Calculations on an O vacancy in amorphous InGaZnO4 (cooled at 3 K/ps) (168-atom sample no. 2, Fermi level at the conduction band minimum, against ½O2) with DD-PBE0 (remark: a learned potential made the glass; not checked against measurements; corrected for the glass's own relaxation) yield an E_form,min + E_mig (long-range), charge +2 of 4.78 eV.

Calculations on hydrogen interstitial defect in a-In-Ga-O, In/Ga = 1/2 (model 8 (180 atoms/cell), Fermi level at E_C, reservoir ½H2) with DFT (r2SCAN) (remark: a learned potential made the glass; the activation energy is too high, to judge by measurements) yield an E_form,min + E_mig (long-range), charge +1 of 0.47 eV.